Simulation summary

| Compound | Space group | Case | Theory | Remark | me* [m0] |
|---|---|---|---|---|---|
| CuTaS3 | Pnma | -0.75% uniaxial strain along [001] | optB88-vdW | - | 0.83 |
| Al2BN3 | P3m1 | - | WC | doubtful | 0.56 |